Relaxed structures from a DFT study of these cases:
- a Si vacancy with added H near the interface of amorphous SiO2 on amorphous InGaZnO4
- a Si vacancy near the interface of amorphous SiO2 on amorphous InGaZnO4

They can include metastable forms and reference structures, such as a clean host or a free molecule. Learned potentials proposed many of the starting structures, and made any amorphous part.

A periodic cell (Ga20HIn20O150Si34Zn20, charge +1), relaxed in r2SCAN:
245
Lattice="11 0 0 0 11 0 0 0 26.3236" pbc="T T T"
O 4.771 10.323 0.034
Si 9.323 10.109 0.076
O 7.63 9.995 0.164
O 9.776 0.576 0.42
O 6.738 1.922 0.444
O 1.557 7.516 0.511
Zn 8.857 2.171 0.61
O 4.648 3.772 0.581
Zn 0.461 5.821 0.553
Ga 6.291 0.18 0.733
O 2.168 2.551 0.724
O 2.127 10.465 0.828
In 5.404 5.826 0.901
O 9.556 6.068 0.966
O 6.638 7.5 1.131
O 10.013 9.066 1.145
In 8.629 7.605 1.875
Ga 0.921 8.764 1.887
Zn 3.019 3.914 1.976
O 9.06 3.306 2.149
In 1.925 1.054 2.194
O 1.088 4.792 2.178
O 6.056 10.812 2.498
O 4.315 5.456 2.675
Zn 4.633 9.414 2.712
Ga 10.704 3.675 2.832
O 2.725 8.496 2.834
O 10.965 7.542 3.09
O 5.993 2.893 3.167
O 0.727 10.275 3.165
O 0.459 2.071 3.294
O 3.155 2.558 3.436
Zn 7.859 2.585 3.436
O 3.528 10.969 3.356
O 8.153 8.58 3.646
Zn 3.683 7.031 3.745
Ga 5.572 4.567 3.784
Zn 7.463 10.351 3.821
O 7.029 5.692 3.904
Zn 0.829 5.973 3.86
In 5.054 1.253 4.037
Ga 2.262 9.875 4.144
O 8.55 0.929 4.173
O 5.138 8.274 4.29
O 10.359 4.628 4.447
In 10.63 0.666 4.61
In 9.956 8.258 4.779
Zn 6.858 7.468 4.851
O 2.414 6.212 4.957
Ga 2.536 2.225 5.158
O 6.258 10.947 5.292
O 1.696 0.586 5.426
O 4.79 4.624 5.446
In 8.41 4.99 5.372
O 7.311 3.216 5.564
O 2.618 9.088 5.724
O 10.083 10.018 5.777
O 4.206 1.847 5.942
O 8.618 6.998 5.861
Zn 5.105 9.404 5.965
O 1.824 3.626 6.14
O 0.212 7.178 6.131
O 10.131 1.946 6.24
Zn 10.877 3.743 6.219
In 7.948 1.268 6.309
Ga 3.148 4.979 6.263
Ga 1.958 7.564 6.496
Ga 5.653 3.564 6.76
O 6.228 8.023 6.961
O 9.502 4.825 7.287
In 2.071 10.564 7.286
O 3.168 6.47 7.411
Ga 9.98 6.715 7.468
O 6.182 1.91 7.577
O 4.266 10.187 7.566
Ga 4.585 1.009 7.726
O 6.59 4.941 7.705
Zn 9.914 9.992 7.708
O 3.958 3.979 7.798
O 7.907 10.708 7.876
Zn 5.352 6.544 8.034
Ga 7.462 8.85 8.049
Zn 10.519 1.792 8.23
O 1.664 8.679 8.219
O 9.207 8.231 8.27
O 0.34 0.053 8.416
O 2.83 1.313 8.403
O 8.627 2.236 8.375
Ga 2.539 3.129 8.585
Ga 7.982 4.007 8.6
O 0.363 6.247 8.747
O 0.699 3.322 8.818
Ga 7.123 1.195 9.248
In 2.281 7.009 9.393
O 4.444 7.562 9.489
O 5.208 0.648 9.65
Ga 10.78 4.751 9.602
In 4.798 9.579 9.722
O 6.849 8.905 9.799
O 6.86 3.082 9.913
O 8.938 4.981 9.895
Zn 0.921 9.63 9.923
O 3.345 3.13 10.363
Zn 5.191 3.854 10.449
O 2.907 10.11 10.735
O 6.133 5.691 10.768
O 3.213 5.76 10.768
O 10.302 10.242 10.79
O 7.763 0.526 10.901
In 3.149 1.128 10.883
O 1.366 8.06 11.127
In 8.381 9.464 11.095
O 9.782 2.486 11.35
O 0.469 4.972 11.313
Ga 7.925 5.786 11.26
Ga 4.705 6.722 11.28
Zn 2.305 4.275 11.564
Ga 10.549 0.843 11.69
O 8.865 7.316 11.72
In 7.772 2.478 11.79
O 1.259 1.546 11.859
O 4.741 8.475 12.053
O 5.676 2.691 12.233
In 0.235 6.864 12.381
Zn 10.456 3.846 12.563
O 7.813 4.519 12.634
In 2.646 8.944 12.694
O 3.607 1.285 13.005
O 4.534 5.626 13.143
O 7.505 9.298 13.197
O 9.884 0.02 13.304
O 5.932 0.276 13.443
Si 5.111 1.695 13.44
Ga 5.641 9.378 13.439
O 2.353 4.151 13.5
O 2.2 6.867 13.46
O 10.223 5.518 13.631
Zn 8.662 7.803 13.696
O 10.523 8.421 13.659
O 1.394 10.289 13.742
In 6.085 4.343 13.803
Zn 7.901 0.12 13.922
In 1.793 1.955 13.914
Si 3.073 5.567 13.945
O 8.178 2.024 13.988
O 10.79 2.722 14.121
Si 10.858 9.944 14.087
O 6.766 6.616 14.197
O 4.054 9.319 14.462
O 5.288 2.681 14.708
O 5.923 7.424 14.653
Si 9.393 2.572 14.935
Si 9.632 5.474 15.138
O 8.559 6.71 15.313
O 8.891 4.055 15.415
O 3.408 5.599 15.53
O 10.366 10.11 15.642
O 2.188 1.855 15.864
Si 4.114 9.681 16.069
O 9.687 1.626 16.211
O 10.862 5.651 16.152
O 5.38 10.693 16.154
O 7.888 10.818 16.344
Si 9.499 0.069 16.608
O 2.79 10.386 16.639
H 7.295 6.846 16.858
O 4.528 8.399 16.927
Si 2.476 0.93 17.121
O 4.422 3.784 17.105
Si 3.454 5.065 17.063
O 6.437 6.487 17.112
Si 6.506 0.219 17.176
O 6.305 1.807 17.385
O 1.932 4.761 17.549
Si 0.465 5.448 17.627
Si 5.244 7.286 17.86
O 3.772 1.421 17.986
Si 4.95 2.527 17.961
O 1.226 0.928 18.148
O 4.1 6.16 18.071
O 9.877 10.779 18.135
O 0.573 6.946 18.234
O 10.459 4.546 18.515
O 6.489 10.475 18.607
Si 10.898 0.701 19.017
O 5.826 8.011 19.206
O 10.054 2.052 19.289
O 5.346 3.038 19.447
O 2.588 8.121 19.516
Si 1.168 7.358 19.667
Si 10.28 3.562 19.786
Si 5.894 9.543 19.794
O 4.362 9.914 20.18
O 3.099 3.936 20.429
O 0.267 10.995 20.407
O 1.397 6.013 20.516
O 0.174 8.362 20.455
O 0.616 3.531 20.68
Si 4.682 3.812 20.686
O 9.054 4.077 20.726
O 5.231 5.333 20.838
Si 3.338 8.82 20.776
Si 1.769 4.558 21.079
O 6.718 9.743 21.164
Si 0.617 9.694 21.285
O 2.201 9.585 21.634
O 4.071 7.662 21.656
Si 5.013 6.401 22.034
O 4.942 3.003 22.056
Si 8.797 3.944 22.318
O 6.49 6.931 22.375
O 7.519 3.011 22.59
O 1.916 4.727 22.673
O 10.845 9.78 22.68
Si 6.757 10.334 22.7
O 6.064 0.796 22.81
O 8.907 8.016 22.833
Si 6.085 2.388 23.013
O 10.153 3.411 23.012
O 8.342 10.585 22.996
O 8.526 5.393 23.059
Si 7.841 6.877 23.219
O 4.361 5.594 23.307
Si 9.439 9.466 23.368
O 6.114 9.332 23.773
Si 2.912 5.089 23.88
O 5.739 2.803 24.546
Si 10.576 3.445 24.582
O 2.351 6.383 24.699
O 0.751 2.364 24.82
O 2.972 3.735 24.785
O 7.556 6.94 24.823
O 9.684 9.462 24.957
O 3.003 0.954 25.134
O 2.831 9.121 25.073
O 10.914 4.941 25.16
O 9.143 3.182 25.336
Si 2.259 2.403 25.43
In 8.704 5.279 25.619
In 6.182 8.485 25.613
Si 2.751 7.604 25.692
Si 3.164 10.505 25.896
Si 5.943 3.213 26.098
O 4.305 7.302 26.161
O 6.863 4.566 26.267

A periodic cell (Ga20HIn20O150Si34Zn20, charge +1), relaxed in r2SCAN:
245
Lattice="11 0 0 0 11 0 0 0 26.3236" pbc="T T T"
O 4.772 10.323 0.034
Si 9.323 10.109 0.076
O 7.63 9.995 0.164
O 9.776 0.576 0.421
O 6.738 1.922 0.444
O 1.557 7.516 0.51
Zn 8.857 2.171 0.609
O 4.648 3.772 0.58
Zn 0.461 5.821 0.552
Ga 6.292 0.18 0.733
O 2.168 2.552 0.724
O 2.127 10.465 0.828
In 5.404 5.826 0.901
O 9.556 6.068 0.966
O 6.638 7.5 1.131
O 10.013 9.066 1.145
In 8.629 7.605 1.875
Ga 0.921 8.763 1.887
Zn 3.02 3.914 1.976
O 9.061 3.306 2.149
In 1.925 1.054 2.194
O 1.089 4.792 2.177
O 6.056 10.812 2.498
O 4.316 5.456 2.675
Zn 4.633 9.414 2.711
Ga 10.705 3.676 2.831
O 2.725 8.495 2.833
O 10.966 7.541 3.09
O 5.994 2.893 3.166
O 0.727 10.274 3.165
O 0.46 2.071 3.294
O 3.155 2.558 3.436
Zn 7.86 2.585 3.435
O 3.528 10.969 3.356
O 8.154 8.58 3.645
Zn 3.683 7.031 3.744
Ga 5.573 4.567 3.784
Zn 7.464 10.351 3.821
O 7.03 5.692 3.903
Zn 0.83 5.973 3.859
In 5.055 1.253 4.037
Ga 2.263 9.876 4.144
O 8.55 0.929 4.172
O 5.138 8.274 4.289
O 10.36 4.628 4.446
In 10.63 0.666 4.61
In 9.957 8.258 4.779
Zn 6.858 7.468 4.851
O 2.414 6.211 4.957
Ga 2.536 2.225 5.157
O 6.258 10.947 5.292
O 1.696 0.585 5.425
O 4.791 4.623 5.446
In 8.411 4.99 5.372
O 7.312 3.216 5.564
O 2.619 9.088 5.724
O 10.081 10.018 5.776
O 4.206 1.845 5.942
O 8.618 6.998 5.861
Zn 5.105 9.405 5.965
O 1.825 3.626 6.14
O 0.213 7.179 6.131
O 10.131 1.946 6.239
Zn 10.878 3.743 6.218
In 7.949 1.268 6.308
Ga 3.148 4.979 6.263
Ga 1.958 7.564 6.495
Ga 5.654 3.564 6.76
O 6.228 8.023 6.961
O 9.503 4.825 7.287
In 2.071 10.564 7.286
O 3.169 6.47 7.411
Ga 9.981 6.716 7.468
O 6.182 1.91 7.577
O 4.267 10.187 7.566
Ga 4.585 1.009 7.726
O 6.591 4.942 7.705
Zn 9.914 9.992 7.707
O 3.958 3.979 7.798
O 7.907 10.708 7.876
Zn 5.352 6.545 8.034
Ga 7.463 8.85 8.049
Zn 10.519 1.792 8.23
O 1.665 8.679 8.219
O 9.207 8.231 8.27
O 0.34 0.053 8.416
O 2.83 1.313 8.403
O 8.627 2.236 8.375
Ga 2.539 3.129 8.585
Ga 7.983 4.007 8.6
O 0.364 6.247 8.747
O 0.699 3.322 8.817
Ga 7.123 1.195 9.248
In 2.281 7.01 9.393
O 4.444 7.562 9.489
O 5.208 0.648 9.65
Ga 10.781 4.751 9.601
In 4.799 9.579 9.721
O 6.849 8.905 9.798
O 6.86 3.082 9.913
O 8.938 4.981 9.895
Zn 0.922 9.63 9.922
O 3.345 3.131 10.362
Zn 5.191 3.854 10.448
O 2.907 10.11 10.734
O 6.133 5.691 10.768
O 3.212 5.76 10.768
O 10.302 10.242 10.79
O 7.763 0.526 10.901
In 3.15 1.128 10.882
O 1.366 8.06 11.126
In 8.382 9.464 11.095
O 0.469 4.972 11.313
Ga 7.925 5.786 11.26
Ga 4.705 6.722 11.28
O 9.783 2.486 11.35
Zn 2.305 4.275 11.564
Ga 10.549 0.844 11.69
O 8.866 7.316 11.72
In 7.772 2.478 11.79
O 1.259 1.546 11.859
O 4.741 8.475 12.052
O 5.676 2.691 12.232
In 0.235 6.865 12.38
Zn 10.456 3.847 12.563
O 7.813 4.519 12.634
In 2.646 8.945 12.693
O 3.607 1.285 13.004
O 4.533 5.627 13.143
O 7.505 9.299 13.197
O 9.884 0.02 13.303
O 5.933 0.276 13.442
Si 5.111 1.696 13.439
Ga 5.641 9.379 13.438
O 2.352 4.152 13.5
O 2.199 6.867 13.46
O 10.223 5.519 13.631
Zn 8.662 7.803 13.696
O 10.523 8.422 13.659
O 1.394 10.289 13.741
In 6.085 4.343 13.802
Zn 7.902 0.12 13.921
In 1.793 1.955 13.913
Si 3.072 5.567 13.945
O 8.178 2.025 13.988
O 10.79 2.723 14.12
Si 10.858 9.945 14.087
O 6.767 6.615 14.196
O 4.054 9.319 14.462
O 5.287 2.681 14.707
O 5.923 7.421 14.651
Si 9.393 2.573 14.935
Si 9.632 5.476 15.138
O 8.56 6.712 15.315
O 8.891 4.056 15.415
O 3.407 5.599 15.53
O 10.366 10.111 15.642
O 2.188 1.854 15.864
Si 4.115 9.681 16.068
O 9.687 1.626 16.212
O 10.862 5.653 16.151
O 5.381 10.694 16.154
O 7.888 10.819 16.344
Si 9.5 0.069 16.608
O 2.791 10.385 16.64
H 7.294 6.842 16.852
O 4.531 8.399 16.925
Si 2.476 0.93 17.121
O 4.422 3.784 17.105
Si 3.454 5.066 17.063
O 6.437 6.485 17.111
Si 6.507 0.22 17.175
O 6.305 1.808 17.384
O 1.932 4.762 17.549
Si 0.465 5.449 17.628
Si 5.246 7.286 17.859
O 3.773 1.421 17.985
Si 4.95 2.528 17.961
O 1.227 0.927 18.149
O 4.1 6.161 18.071
O 9.877 10.78 18.135
O 0.573 6.947 18.234
O 10.459 4.547 18.514
O 6.489 10.476 18.607
Si 10.899 0.701 19.018
O 5.828 8.012 19.205
O 10.055 2.053 19.289
O 5.347 3.038 19.447
O 2.588 8.122 19.515
Si 1.169 7.359 19.667
Si 10.281 3.563 19.786
Si 5.895 9.543 19.794
O 4.362 9.915 20.18
O 3.099 3.935 20.429
O 0.266 10.995 20.408
O 1.398 6.014 20.515
O 0.175 8.362 20.456
O 0.616 3.532 20.68
Si 4.682 3.812 20.686
O 9.053 4.077 20.725
O 5.231 5.333 20.838
Si 3.338 8.821 20.776
Si 1.77 4.558 21.079
O 6.718 9.743 21.163
Si 0.617 9.694 21.285
O 2.201 9.586 21.633
O 4.072 7.662 21.656
Si 5.013 6.401 22.034
O 4.942 3.003 22.056
Si 8.797 3.944 22.317
O 6.49 6.931 22.375
O 7.52 3.011 22.59
O 1.917 4.728 22.672
O 10.846 9.779 22.681
Si 6.757 10.334 22.7
O 6.064 0.796 22.809
O 8.907 8.016 22.834
Si 6.085 2.388 23.013
O 10.153 3.411 23.012
O 8.342 10.585 22.995
O 8.527 5.393 23.059
Si 7.841 6.877 23.218
O 4.361 5.595 23.307
Si 9.439 9.466 23.368
O 6.116 9.332 23.773
Si 2.912 5.09 23.88
O 5.739 2.802 24.546
Si 10.576 3.445 24.581
O 2.351 6.383 24.699
O 0.752 2.364 24.819
O 2.973 3.735 24.785
O 7.556 6.94 24.823
O 9.685 9.462 24.957
O 3.004 0.954 25.134
O 2.831 9.121 25.073
O 10.914 4.941 25.16
O 9.143 3.182 25.335
Si 2.259 2.403 25.43
In 8.704 5.279 25.619
In 6.182 8.485 25.613
Si 2.751 7.604 25.692
Si 3.164 10.505 25.896
Si 5.943 3.213 26.098
O 4.305 7.302 26.161
O 6.863 4.566 26.267

A periodic cell (Ga20HIn20O150Si34Zn20, charge +1), relaxed in r2SCAN:
245
Lattice="11 0 0 0 11 0 0 0 26.3236" pbc="T T T"
O 6.895 4.569 0.017
O 4.767 10.309 0.05
Si 9.338 10.108 0.087
O 7.643 9.995 0.158
O 9.788 0.572 0.45
O 6.729 1.911 0.416
O 1.56 7.498 0.521
Zn 8.85 2.161 0.583
O 4.654 3.782 0.576
Zn 0.473 5.801 0.56
Ga 6.29 0.171 0.73
O 2.172 2.53 0.722
O 2.123 10.447 0.828
In 5.413 5.827 0.941
O 9.571 6.045 0.982
O 6.651 7.5 1.141
O 10.017 9.054 1.15
In 8.645 7.588 1.877
Ga 0.918 8.741 1.896
Zn 3.012 3.894 1.975
O 9.05 3.274 2.139
In 1.916 1.032 2.193
O 1.081 4.761 2.18
O 6.05 10.793 2.492
O 4.293 5.432 2.686
Zn 4.622 9.39 2.708
Ga 10.693 3.643 2.823
O 2.715 8.473 2.839
O 10.952 7.518 3.092
O 5.978 2.857 3.157
O 0.719 10.252 3.165
O 0.453 2.043 3.301
O 3.144 2.53 3.436
Zn 7.844 2.541 3.414
O 3.519 10.942 3.36
O 8.139 8.545 3.647
Ga 5.541 4.522 3.788
Zn 3.66 7.007 3.759
Zn 7.45 10.315 3.812
O 6.996 5.649 3.898
Zn 0.803 5.94 3.865
In 5.045 1.22 4.039
O 8.536 0.893 4.162
Ga 2.251 9.854 4.151
O 5.124 8.246 4.289
O 10.335 4.588 4.436
In 10.615 0.627 4.604
Zn 6.838 7.427 4.846
In 9.934 8.219 4.784
O 2.391 6.173 4.959
Ga 2.517 2.189 5.154
O 6.245 10.907 5.287
O 1.683 0.545 5.427
O 4.756 4.577 5.447
In 8.379 4.936 5.354
O 7.276 3.16 5.566
O 2.585 9.046 5.724
O 8.59 6.947 5.849
O 10.063 9.98 5.776
O 4.191 1.82 5.942
Zn 5.096 9.366 5.973
O 1.797 3.583 6.141
O 0.186 7.127 6.12
O 10.117 1.886 6.245
Zn 10.849 3.686 6.203
In 7.925 1.212 6.3
Ga 3.117 4.935 6.266
Ga 1.929 7.52 6.494
Ga 5.608 3.494 6.751
O 6.197 7.967 6.967
O 9.473 4.763 7.25
In 2.025 10.511 7.291
O 3.154 6.43 7.409
Ga 9.946 6.652 7.447
O 6.142 1.836 7.575
O 4.235 10.134 7.567
Ga 4.535 0.956 7.733
O 6.543 4.875 7.699
Zn 9.864 9.932 7.702
O 3.921 3.928 7.809
O 7.86 10.638 7.875
Zn 5.298 6.491 8.014
Ga 7.428 8.778 8.073
Zn 10.484 1.729 8.249
O 1.624 8.626 8.209
O 8.588 2.158 8.35
O 9.178 8.163 8.266
O 2.777 1.261 8.381
O 0.287 10.981 8.439
Ga 2.498 3.072 8.583
Ga 7.937 3.922 8.564
O 0.348 6.179 8.711
O 0.661 3.26 8.83
Ga 7.078 1.117 9.222
In 2.243 6.973 9.387
O 4.418 7.512 9.5
Ga 10.749 4.704 9.577
O 5.133 0.605 9.664
In 4.761 9.531 9.736
O 8.905 4.933 9.811
O 6.815 8.833 9.819
O 6.829 3.003 9.892
Zn 0.839 9.585 9.926
O 3.278 3.081 10.372
Zn 5.148 3.777 10.417
O 2.836 10.067 10.73
O 6.082 5.6 10.799
O 3.16 5.735 10.771
O 7.647 0.411 10.884
In 3.107 1.081 10.928
O 10.251 10.171 10.877
O 1.266 7.992 11.096
Ga 7.889 5.684 11.179
In 8.325 9.392 11.158
O 9.73 2.331 11.33
O 0.345 4.923 11.329
Ga 4.674 6.685 11.291
Zn 2.201 4.268 11.517
O 8.748 7.223 11.729
Ga 10.546 0.754 11.813
In 7.716 2.324 11.776
O 1.254 1.45 11.944
O 4.687 8.5 12.031
O 5.644 2.714 12.203
In 0.135 6.834 12.39
Zn 10.166 3.838 12.505
O 7.939 4.369 12.515
In 2.584 8.877 12.644
O 3.589 1.313 13.072
O 4.561 5.749 13.12
O 7.371 9.212 13.297
O 5.924 0.341 13.449
O 2.407 4.203 13.444
O 2.146 6.871 13.434
Ga 5.541 9.476 13.399
O 9.788 10.899 13.39
Si 5.098 1.767 13.451
In 6.154 4.43 13.716
O 10.208 5.474 13.709
Zn 8.386 7.556 13.715
O 10.237 8.249 13.704
O 1.243 9.999 13.734
In 1.816 2.149 13.928
Si 3.095 5.624 13.899
O 10.76 2.66 13.983
Zn 7.848 0.056 14.062
O 8.172 1.982 14.053
Si 10.714 9.742 14.128
O 6.998 6.274 14.495
O 4.062 9.31 14.499
O 5.31 2.795 14.67
Si 9.463 2.449 14.931
Si 9.94 5.277 15.273
O 3.432 5.659 15.477
O 9.147 3.913 15.58
O 10.275 9.881 15.702
O 7.549 5.969 15.795
O 8.873 6.518 15.772
O 2.063 2.358 15.914
Si 3.985 9.917 16.033
O 9.849 1.449 16.135
O 0.266 5.501 16.125
O 5.365 10.761 16.188
O 2.71 10.868 16.241
O 7.887 10.831 16.422
H 6.899 7.299 16.564
Si 9.523 10.951 16.64
O 6.286 8.039 16.679
Si 2.431 1.279 17.027
O 4.664 3.947 17.045
Si 3.672 5.207 17.007
Si 6.495 0.269 17.214
O 3.942 8.816 17.207
O 6.354 1.873 17.365
O 2.244 4.914 17.724
Si 0.714 5.438 17.677
O 4.474 6.345 17.824
Si 5.099 7.819 17.762
O 3.766 1.645 17.893
Si 5.032 2.651 17.921
O 1.242 1.076 18.103
O 0.643 6.955 18.249
O 9.955 10.753 18.166
O 10.681 4.5 18.495
O 6.402 10.643 18.697
Si 10.954 0.741 18.999
O 5.696 8.199 19.235
O 10.063 2.058 19.302
O 5.383 3.123 19.431
O 2.629 8.078 19.633
Si 1.174 7.368 19.714
Si 10.372 3.561 19.784
Si 5.83 9.694 19.882
O 4.304 10.018 20.344
O 0.406 0.034 20.364
O 3.137 4.018 20.437
O 0.171 8.405 20.446
O 1.315 6.007 20.566
O 0.685 3.479 20.71
Si 4.717 3.876 20.683
O 9.145 4.136 20.692
O 5.264 5.394 20.858
Si 3.34 8.837 20.887
Si 1.788 4.566 21.107
O 6.709 9.835 21.22
Si 0.62 9.732 21.284
O 2.167 9.549 21.735
O 4.096 7.698 21.765
O 4.974 3.04 22.037
Si 5.041 6.428 22.082
Si 8.841 3.981 22.279
O 6.515 6.966 22.416
O 7.552 3.05 22.522
O 10.786 9.887 22.633
O 1.947 4.731 22.697
O 8.92 8.061 22.846
Si 6.734 10.386 22.77
O 6.061 0.855 22.883
Si 6.122 2.453 23.007
O 10.176 3.426 22.997
O 8.569 5.423 23.029
O 8.31 10.625 23.093
Si 7.881 6.898 23.23
O 4.398 5.585 23.339
Si 9.434 9.513 23.388
O 6.073 9.367 23.813
Si 2.948 5.072 23.903
O 5.801 2.919 24.528
Si 10.584 3.441 24.571
O 2.377 6.353 24.733
O 0.756 2.358 24.815
O 2.995 3.703 24.786
O 7.598 6.942 24.836
O 9.736 9.481 24.967
O 3.003 0.932 25.132
O 2.835 9.099 25.082
O 10.918 4.932 25.165
O 9.142 3.173 25.31
Si 2.263 2.381 25.428
In 8.717 5.269 25.634
In 6.189 8.473 25.627
Si 2.762 7.588 25.713
Si 3.164 10.486 25.901
Si 5.961 3.236 26.106
O 4.316 7.299 26.192

A periodic cell (Ga20HIn20O150Si34Zn20, charge +1), relaxed in r2SCAN:
245
Lattice="11 0 0 0 11 0 0 0 26.3236" pbc="T T T"
O 4.783 10.303 0.046
Si 9.338 10.105 0.098
O 7.645 9.982 0.17
O 6.747 1.908 0.422
O 9.779 0.568 0.479
O 1.569 7.489 0.511
Zn 8.86 2.171 0.631
O 4.667 3.757 0.578
Zn 0.462 5.799 0.598
Ga 6.306 0.17 0.732
O 2.187 2.531 0.74
O 2.131 10.446 0.821
In 5.417 5.809 0.908
O 9.552 6.038 0.993
O 6.641 7.492 1.149
O 10.024 9.041 1.147
In 8.635 7.595 1.88
Ga 0.94 8.735 1.889
Zn 3.021 3.899 1.989
In 1.914 1.024 2.2
O 9.061 3.258 2.208
O 1.081 4.755 2.213
O 6.072 10.797 2.496
O 4.329 5.425 2.679
Zn 4.646 9.391 2.705
O 2.746 8.47 2.827
Ga 10.709 3.634 2.879
O 10.991 7.496 3.08
O 0.748 10.253 3.149
O 6.022 2.86 3.18
O 0.473 2.035 3.338
O 3.531 10.952 3.336
Zn 7.878 2.502 3.492
O 3.162 2.558 3.461
Zn 3.696 7.007 3.745
O 8.18 8.558 3.67
Ga 5.577 4.53 3.789
O 7.036 5.646 3.935
Zn 0.821 5.931 3.916
Zn 7.433 10.307 3.852
In 5.05 1.229 4.022
Ga 2.274 9.849 4.139
O 8.57 0.844 4.245
O 5.161 8.242 4.276
O 10.386 4.543 4.524
In 10.654 0.629 4.66
In 9.988 8.207 4.773
Zn 6.867 7.429 4.873
O 2.446 6.158 4.953
Ga 2.565 2.224 5.181
O 6.204 10.917 5.286
O 1.748 0.58 5.417
In 8.417 4.936 5.388
O 4.793 4.585 5.457
O 7.309 3.153 5.604
O 2.663 9.044 5.705
O 10.462 9.887 5.793
O 4.26 1.894 5.946
O 8.639 6.958 5.855
Zn 5.078 9.361 5.97
O 0.237 7.043 6.085
O 10.117 1.866 6.325
O 1.88 3.581 6.286
Zn 10.878 3.659 6.335
Ga 3.183 4.98 6.282
In 7.926 1.215 6.372
Ga 1.954 7.537 6.494
Ga 5.655 3.502 6.748
O 6.228 7.978 6.953
O 9.461 4.778 7.318
In 2.004 10.507 7.261
O 3.197 6.451 7.414
Ga 9.996 6.657 7.45
O 6.154 1.835 7.632
O 4.254 10.162 7.575
Ga 4.521 0.984 7.7
O 6.562 4.915 7.693
Zn 9.956 9.873 7.669
O 8.06 10.544 7.654
O 4.014 3.94 7.919
Ga 7.493 8.8 8.019
Zn 5.362 6.577 8.082
O 1.614 8.618 8.159
O 2.753 1.277 8.27
Zn 10.392 1.676 8.345
O 9.219 8.124 8.296
O 8.523 2.212 8.473
Ga 2.426 3.07 8.466
O 0.311 10.982 8.477
Ga 7.948 4.023 8.628
O 0.4 6.164 8.696
O 0.581 3.258 8.759
Ga 6.913 1.383 9.402
In 2.271 6.985 9.38
O 4.374 7.626 9.492
Ga 10.749 4.713 9.577
O 5.062 0.7 9.7
O 6.831 8.996 9.75
In 4.753 9.618 9.72
O 6.697 3.223 9.946
Zn 4.94 4.115 9.939
O 8.923 4.961 9.931
Zn 0.853 9.65 9.944
O 3.176 3.082 10.267
O 3.371 5.646 10.625
O 6.163 5.887 10.582
O 2.803 10.132 10.722
In 3.085 1.145 10.921
O 10.232 10.268 10.868
O 7.614 0.596 10.952
O 1.307 8.024 11.054
In 8.296 9.537 11.123
Ga 7.871 5.812 11.249
O 0.479 4.981 11.261
Ga 4.725 6.77 11.288
O 9.684 2.466 11.392
Zn 2.308 4.293 11.493
Ga 10.492 0.853 11.806
O 8.823 7.333 11.752
O 1.2 1.575 11.924
In 7.674 2.592 11.87
O 4.688 8.567 12.009
O 5.614 2.708 12.289
In 0.112 6.891 12.314
Zn 10.514 3.804 12.509
In 2.575 8.952 12.643
O 7.684 4.627 12.672
O 3.564 1.233 13.039
O 4.544 5.829 13.126
O 7.38 9.245 13.27
O 2.423 4.212 13.418
O 2.142 6.914 13.376
Ga 5.542 9.48 13.402
O 9.779 10.97 13.376
O 5.908 0.314 13.507
Si 5.058 1.724 13.47
O 10.351 5.439 13.61
Zn 8.528 7.759 13.737
O 10.407 8.363 13.689
O 1.3 10.209 13.71
In 1.832 2.085 13.943
In 5.956 4.396 13.882
Si 3.059 5.663 13.881
Zn 7.842 0.136 14.022
O 8.154 2.059 14.046
O 10.784 2.655 14.069
Si 10.78 9.876 14.116
O 4.04 9.282 14.479
O 5.148 2.684 14.748
Si 9.425 2.545 14.949
Si 9.817 5.418 15.128
O 8.657 6.578 15.244
O 9.059 4.034 15.491
O 3.34 5.632 15.472
H 7.716 6.097 15.468
O 5.932 6.992 15.48
O 6.455 5.639 15.558
O 10.341 10.032 15.687
O 2.083 2.205 15.926
Si 3.976 9.804 16.041
O 0.04 5.655 16.132
O 9.733 1.57 16.2
O 5.365 10.619 16.221
O 2.692 10.702 16.357
O 7.874 10.829 16.363
Si 9.498 0.032 16.631
O 6.398 7.584 16.713
Si 3.525 5.121 16.997
Si 2.412 1.152 17.073
O 4.45 3.821 17.054
O 3.993 8.594 17.097
Si 6.491 0.232 17.191
O 6.283 1.825 17.335
O 2.058 4.885 17.648
Si 0.551 5.481 17.645
Si 5.08 7.602 17.759
Si 4.952 2.575 17.923
O 4.346 6.195 17.899
O 3.739 1.503 17.958
O 1.194 1.018 18.126
O 9.879 10.782 18.165
O 0.569 6.975 18.274
O 10.548 4.536 18.496
O 6.483 10.594 18.673
Si 10.894 0.736 19.021
O 5.784 8.132 19.122
O 10.027 2.07 19.314
O 5.359 3.088 19.407
O 2.614 8.069 19.592
Si 1.158 7.363 19.716
Si 10.321 3.579 19.783
Si 5.88 9.622 19.818
O 4.344 9.946 20.23
O 0.325 0.029 20.394
O 3.128 4.001 20.421
O 0.18 8.399 20.477
O 1.333 6.012 20.573
O 0.659 3.5 20.674
Si 4.711 3.852 20.664
O 9.116 4.135 20.733
O 5.267 5.368 20.839
Si 3.35 8.823 20.831
Si 1.781 4.558 21.091
O 6.715 9.748 21.186
Si 0.631 9.732 21.296
O 4.114 7.686 21.709
O 2.205 9.588 21.674
O 4.978 3.021 22.021
Si 5.045 6.408 22.059
Si 8.836 3.966 22.319
O 6.521 6.935 22.408
O 7.551 3.033 22.565
O 1.941 4.696 22.685
O 10.842 9.844 22.678
Si 6.757 10.348 22.721
O 6.077 0.817 22.805
O 8.935 8.037 22.854
Si 6.114 2.412 22.991
O 10.178 3.415 23.027
O 8.339 10.599 23.019
O 8.564 5.406 23.083
Si 7.878 6.891 23.242
O 4.386 5.577 23.313
Si 9.453 9.496 23.383
O 6.111 9.352 23.795
Si 2.937 5.07 23.887
O 5.767 2.831 24.523
Si 10.596 3.435 24.6
O 2.371 6.368 24.693
O 0.77 2.352 24.836
O 2.993 3.72 24.8
O 7.591 6.954 24.846
O 9.718 9.496 24.968
O 3.024 0.941 25.142
O 2.847 9.101 25.076
O 10.933 4.928 25.188
Si 2.278 2.387 25.443
O 9.163 3.167 25.351
In 8.724 5.271 25.625
In 6.188 8.477 25.626
Si 2.764 7.584 25.694
Si 3.176 10.486 25.9
Si 5.96 3.209 26.085
O 4.319 7.283 26.166
O 6.882 4.56 26.27
